DFT results

r2SCAN predicts that As3CeGd2 in P-3m1, #164 has a calculated density of 7.15 g/cc, an energy relative to competing phases of 1 meV/atom, a crystal binding energy relative to isolated atoms of 5.18 eV/atom and a D(E_F) of 0.47 per eV per atom. r2SCAN gives ThIrPtSi2 in P4/nmm a calculated density of 12.81 g/cc, an energy relative to competing phases of -29 meV/atom, a crystal binding energy relative to isolated atoms of 6.82 eV/atom and a D(E_F) of 0.28 per eV per atom. r2SCAN gives NaGeIO6 in P312 a calculated density of 4.72 g/cc, an energy relative to competing phases of 11 meV/atom and a crystal binding energy relative to isolated atoms of 3.71 eV/atom. r2SCAN gives Li2AgF4 in Aea2 a calculated density of 3.69 g/cc and a crystal binding energy relative to isolated atoms of 3.68 eV/atom. r2SCAN+rVV10 gives Bi2BrIO2 in P4mm, #99 a calculated density of 7.99 g/cc, an energy relative to competing phases of 4 meV/atom and a crystal binding energy relative to isolated atoms of 3.48 eV/atom. r2SCAN gives half-Heusler PbPdZr a calculated density of 10.07 g/cc, an energy relative to competing phases of -107 meV/atom and a crystal binding energy relative to isolated atoms of 4.84 eV/atom. r2SCAN predicts that BMgY in P-3m1, #164 has a calculated density of 3.54 g/cc, an energy relative to competing phases of 76 meV/atom, a crystal binding energy relative to isolated atoms of 4.30 eV/atom and a D(E_F) of 0.67 per eV per atom. PBE predicts that ErHf2B6 in P6/mmm has a calculated density of 10.37 g/cc, an energy relative to competing phases of -18 meV/atom and a D(E_F) of 0.16 per eV per atom.